{"formula": "MoW3Ge2Si6", "sg": "Pm", "case": "uniaxial strain ε = +1% along [010]", "xc": "MACE-MPA-0 (machine-learned potential)", "volume [Å³ per atom]": 14.0}
{"formula": "GaCu3", "sg": "Fm-3m", "xc": "PBEsol+SOC", "formation energy [eV per atom]": -0.10}
{"formula": "NbTiSc2Ge2", "sg": "P-4m2", "case": "(001)-plane biaxial strain: +3%", "xc": "revTPSS", "calculated band gap [eV]": 0.00}
{"formula": "Ti2FeSi2", "sg": "C2/m", "case": "-3% biaxial strain in (001), no Poisson relaxation", "xc": "PET-OMat-S (machine-learned potential)", "energy relative to the unstrained cell [meV/atom]": 32.30, "mean in-plane stress, positive in tension [GPa]": -13.24}
{"formula": "AlSbSiS", "sg": "P3m1", "xc": "rev-vdW-DF2", "remark": "doubtful", "hole mass (harmonic mean over directions) [m_e]": 0.213}
{"formula": "Bi4MgSrO8", "sg": "Cm", "xc": "r²SCAN", "remark": "doubtful: it includes the strain energy of another functional's geometry", "formation energy [eV per atom]": -1.75}
{"formula": "Co4Rh2WMo", "sg": "Amm2", "xc": "PBEsol", "density [g/cm³]": 12.34, "mean distance to the nearest neighbour [Å]": 2.526, "lattice constant a [Å]": 4.126, "lattice constant b [Å]": 5.209, "lattice constant c [Å]": 9.032, "mean distance from the Rh site to its 12 nearest neighbours [Å]": 2.587}
{"formula": "Sn2HfS3Se3", "sg": "R3", "xc": "r2SCAN+rVV10", "formation energy [eV per atom]": -0.85}